DFT results

KAlSeTe in I212121, +1.2% uniaxial strain along [010] by DD-r2SCANH → computed lowest direct band-gap energy E_dir 4.106 eV
As10P2Ru3 in P-1, triclinic by r2SCAN (remark: doubtful) → orientationally averaged effective hole mass (harmonic average) 0.509 m_e
hexagonal close-packed Ni, under +1.5% shear between [1-100] and [11-20] by PBEsol (remark: without LO-TO splitting) → highest Γ-point phonon frequency 307 1/cm
rubidium sodium aluminum hydride (Rb2NaAlH6) in Fm-3m, cubic by r2SCAN → E_form -0.34 eV per atom
HgS2Te3Zn4 in P1, triclinic by HSE06 → computed band gap 1.88 eV
In2SSb2Se2Te3 in Pm, monoclinic by PET-OMat-S+D3(BJ) (machine-learned potential) → cell volume per atom 30.0 A^3/atom
Cu2K2SSe in Amm2, orthorhombic by r2SCAN+D3(BJ)-ATM → cell volume per atom 27.7 A^3/atom
Li2KInCl6 in R-3 by r2SCAN → min. optical phonon freq. at Γ (imag. as negative) 70.70 1/cm, mean high-frequency relative permittivity 2.527, long-wavelength index of refraction (isotropic average) 1.590, birefringence n∥ − n⊥ relative to the optic axis -0.104
TaIr2 intermetallic in Cmcm, orthorhombic by PBEsol → electron-phonon resistivity at 300 K 35.4 μΩ-cm
zirconium titanium silver nitride (ZrTi2AgN) in P4/mmm, tetragonal by PET-MAD-S 1.6 (machine-learned potential) → cell volume per atom 15.3 A^3/atom
LuZrCu2Ga2 intermetallic in P-6m2, hexagonal by PBEsol → D(E) averaged from about 0.2 eV below to about 0.2 eV above EF 0.672 states/eV per atom, basal-plane Drude plasma energy ħω_p 3.336 eV, product of resistivity and electron mean free path in the ab plane 17.07 10⁻¹⁶ Ω m²
copper tin telluride (Cu2SnTe3) in Imm2, orthorhombic by r2SCAN (remark: without LO-TO splitting) → highest Γ-point phonon frequency 185 1/cm
KBiTe2 in R3m, at 3 GPa by DD-RSH-CAM → computed band gap 1.66 eV
barium gallium oxide (Ba3Ga2O6) in I4/mmm, tetragonal by HSE06 → computed lowest direct band-gap energy E_dir 2.983 eV
zirconium tin germanide (Zr8SnGe3) in I4mm, tetragonal by r2SCAN → ρ_calc 7.065 g/cm3, avg. NN distance rNN 2.831 Å, unit-cell edge length a 5.662 Å, lattice constant c 15.64 Å, average distance between Ge and its 9 nearest neighbours 2.905 Å, average distance between Sn and its 9 nearest neighbours 2.947 Å
GeRh2Sb in Pmc2_1, orthorhombic by HISS+SOC → D(E) averaged from about 0.2 eV below to about 0.2 eV above EF 0.109 states/eV per atom
Ca2IN in P6_3/mmc, hexagonal by r2SCAN+D3(BJ)-ATM → cell volume per atom 22.4 A^3/atom
W3MoRu2 intermetallic in Cmmm, orthorhombic, lattice fixed to that of Nb3MoRu2 by HSE06 (remark: without LO-TO splitting) → highest Γ-point phonon frequency 231 1/cm
titanium vanadium nitride (TiVN) in P3m1, trigonal by r2SCAN+SOC → cell volume per atom 11.3 A^3/atom
yttrium aluminum phosphide (YAlP2) in P3m1, trigonal by PBEsol → E_form -0.67 eV per atom
GaInPSb in P3m1, trigonal, under +4.5% shear between [0001] and [1-100] by HSE06 (remark: without LO-TO splitting) → highest Γ-point phonon frequency 333 1/cm
SrAgCu2 intermetallic in R-3m, rhombohedral by MACE-MPA-0 (machine-learned potential) → elastic stiffness coefficient c44 13.09 GPa, Hill-averaged Poisson ratio 0.328, polycrystalline P-wave velocity 3.341 km s⁻¹, speed of sound (shear waves, polycrystal) 1.691 km s⁻¹, Debye temperature from elastic constants 200.0 K
magnesium zinc selenide (Mg3ZnSe4) in P-43m, cubic by r2SCAN (remark: without LO-TO splitting) → highest Γ-point phonon frequency 310 1/cm
LaAuGa2 intermetallic in R-3m, rhombohedral by MS-PBEl → cell volume per atom 22.1 A^3/atom